Computed values

hydroxylated monoclinic-phase HfO<sub>2</sub> (-111) bearing 2.3/nm² terminal OH and 2.3/nm² bridging OH, ordered monolayer of the silanetriol C4H12O3Si (O-H* + R-Si(OH)3 → O-Si(OH)2R* + H2O, R = butyl) by BEEF-vdW on rev-vdW-DF2 geometries (remark: not checked against measurements; the silanes aren't cross-linked; a small difference, which magnifies errors; at one density or more, protons moved, so the layer isn't quite the equation's product; at one density or more, includes a rearrangement of the surface) → ΔE<sub>rxn</sub> per additional molecule for a coverage change from 2.29 to 4.58 nm⁻² (exothermic if negative) -0.3 eV
fully OH-capped 4H-SiC(0001) surface, one OH per topmost Si, ordered monolayer of the silanetriol C11H26O4Si (O-H* + R-Si(OH)3 → O-Si(OH)2R* + H2O, R = 11-hydroxyundecyl) by BEEF-vdW on rev-vdW-DF2 geometries (remark: not checked against measurements; on the hexagonally stacked one of this polytype's two terraces; the silanes aren't cross-linked; a small difference, which magnifies errors) → ΔE<sub>rxn</sub> per additional molecule for a coverage change from 3.49 to 4.07 nm⁻² (exothermic if negative) -0.4 eV, ΔE<sub>rxn</sub> per additional molecule for a coverage change from 4.07 to 4.88 nm⁻² (exothermic if negative) 3.0 eV
bare (110)-oriented NiAl surface, ordered monolayer of the alkyne C8H6 (R-C≡CH → RCC* + ½ H2, R = phenyl) by rev-vdW-DF2 (remark: not checked against measurements; a small difference, which magnifies errors) → ΔE<sub>rxn</sub> per additional molecule for a coverage change from 3.46 to 4.33 nm⁻² (exothermic if negative) -1.4 eV
unmodified nickel (111), ordered monolayer of the thiol C11H22S (R-SH → RS* + ½ H2, R = undec-10-enyl) by optB88-vdW on rev-vdW-DF2 geometries (remark: not checked against measurements; a small difference, which magnifies errors) → ΔE<sub>rxn</sub> per additional molecule for a coverage change from 3.85 to 4.81 nm⁻² (exothermic if negative) -2.6 eV, ΔE<sub>rxn</sub> per additional molecule for a coverage change from 4.81 to 5.50 nm⁻² (exothermic if negative) -3.4 eV
bare Pd(111), ordered monolayer of the amine C4H11N (R-NH2 → RNH2*, R = butyl) by r²SCAN+rVV10 on rev-vdW-DF2 geometries (remark: not checked against measurements; r2SCAN+rVV10's magnetism here may be an artefact; a small difference, which magnifies errors) → ΔE<sub>rxn</sub> per additional molecule for a coverage change from 3.81 to 4.36 nm⁻² (exothermic if negative) -0.6 eV, ΔE<sub>rxn</sub> per additional molecule for a coverage change from 4.36 to 5.09 nm⁻² (exothermic if negative) -0.8 eV
unmodified silver (111), ordered monolayer of the alcohol C12H26O (R-OH → RO* + ½ H2, R = dodecyl) by BEEF-vdW on rev-vdW-DF2 geometries (remark: not checked against measurements; a small difference, which magnifies errors) → ΔE<sub>rxn</sub> per additional molecule for a coverage change from 3.97 to 4.63 nm⁻² (exothermic if negative) 0.2 eV, ΔE<sub>rxn</sub> per additional molecule for a coverage change from 4.63 to 5.56 nm⁻² (exothermic if negative) 1.6 eV
bare AlN(10-10), ordered monolayer of the phosphonic acid C12H11O3P (R-PO(OH)2 → RPO3H* + H*, R = biphenyl-4-yl, H* on a surface anion) by BEEF-vdW on rev-vdW-DF2 geometries (remark: not checked against measurements; a small difference, which magnifies errors; at one density or more, protons moved, so the layer isn't quite the equation's product; at one density or more, the molecules pull a cation off the surface, and may etch it) → ΔE<sub>rxn</sub> per additional molecule for a coverage change from 3.24 to 4.32 nm⁻² (exothermic if negative) -2.2 eV
hydroxylated wurtzite ZnO(0001), with 5.6 bridging OH per nm², ordered monolayer of the aminosilane C10H17NSi (O-H* + R-SiMe2(NMe2) → O-SiMe2R* + HNMe2, R = phenyl) by BEEF-vdW on rev-vdW-DF2 geometries (remark: not checked against measurements; the polar slab has an unscreened field; a small difference, which magnifies errors; at one density or more, includes a rearrangement of the surface) → ΔE<sub>rxn</sub> per additional molecule for a coverage change from 2.22 to 2.77 nm⁻² (exothermic if negative) -0.3 eV
bare Rh(111), ordered monolayer of the carboxylic acid C12H24O3 (R-COOH → RCOO* + ½ H2, R = 11-hydroxyundecyl) by rev-vdW-DF2 (remark: not checked against measurements; a small difference, which magnifies errors) → ΔE<sub>rxn</sub> per additional molecule for a coverage change from 4.02 to 4.60 nm⁻² (exothermic if negative) -1.6 eV, ΔE<sub>rxn</sub> per additional molecule for a coverage change from 4.60 to 5.36 nm⁻² (exothermic if negative) -1.4 eV
clean rutile SnO<sub>2</sub> (110) surface, ordered monolayer of the carboxylic acid C13H26O2 (R-COOH → RCOO* + H*, R = dodecyl, H* on a surface anion) by BEEF-vdW on rev-vdW-DF2 geometries (remark: not checked against measurements; sensitive to the slab's thickness; a small difference, which magnifies errors; at one density or more, not every molecule is bonded to the surface; at one density or more, protons moved, so the layer isn't quite the equation's product) → ΔE<sub>rxn</sub> per additional molecule for a coverage change from 3.11 to 4.66 nm⁻² (exothermic if negative) -1.2 eV
unmodified tungsten (110), ordered monolayer of the sulfonic acid C18H38O3S (R-SO3H → RSO3* + ½ H2, R = octadecyl) by BEEF-vdW on rev-vdW-DF2 geometries (remark: not checked against measurements; a small difference, which magnifies errors) → ΔE<sub>rxn</sub> per additional molecule for a coverage change from 3.54 to 4.04 nm⁻² (exothermic if negative) -2.4 eV, ΔE<sub>rxn</sub> per additional molecule for a coverage change from 4.04 to 4.72 nm⁻² (exothermic if negative) -4.4 eV
clean rutile GeO<sub>2</sub> (110) surface, ordered monolayer of the alcohol C10H5F17O (R-OH → RO* + H*, R = 1H,1H,2H,2H-perfluorodecyl, H* on a surface anion) by optB88-vdW on rev-vdW-DF2 geometries (remark: not checked against measurements; sensitive to the slab's thickness; a small difference, which magnifies errors) → ΔE<sub>rxn</sub> per additional molecule for a coverage change from 2.24 to 2.80 nm⁻² (exothermic if negative) -3.0 eV
bare Au(111), ordered monolayer of the phosphonic acid C11H25O3P (R-PO(OH)2 → RPO3H* + ½ H2, R = undecyl) by BEEF-vdW on rev-vdW-DF2 geometries (remark: not checked against measurements; without the herringbone reconstruction; a small difference, which magnifies errors) → ΔE<sub>rxn</sub> per additional molecule for a coverage change from 3.43 to 3.92 nm⁻² (exothermic if negative) -0.4 eV, ΔE<sub>rxn</sub> per additional molecule for a coverage change from 3.92 to 4.58 nm⁻² (exothermic if negative) -0.5 eV
bare tetragonal W2N(001), of the β-Mo2N type, ordered monolayer of the amine C8H19N (R-NH2 → RNH2*, R = octyl) by optB88-vdW on rev-vdW-DF2 geometries (remark: not checked against measurements; the uncoated surface has a lower, rebuilt form; a small difference, which magnifies errors) → ΔE<sub>rxn</sub> per additional molecule for a coverage change from 3.64 to 5.46 nm⁻² (exothermic if negative) -2.0 eV
bare (110)-oriented RuAl surface, ordered monolayer of the carboxylic acid C11H5F17O2 (R-COOH → RCOO* + ½ H2, R = 1H,1H,2H,2H-perfluorodecyl) by BEEF-vdW on rev-vdW-DF2 geometries (remark: not checked against measurements; r2SCAN+rVV10's magnetism here may be an artefact; a small difference, which magnifies errors) → ΔE<sub>rxn</sub> per additional molecule for a coverage change from 2.28 to 2.66 nm⁻² (exothermic if negative) -2.4 eV, ΔE<sub>rxn</sub> per additional molecule for a coverage change from 2.66 to 3.19 nm⁻² (exothermic if negative) -1.9 eV